## tetragonal ordered W$_{0.5}$Mo$_{0.5}$ (100) surface (space group P4/nmm), slab thickness = 8.9 Å
N12 results
work function φ: 4.43 eV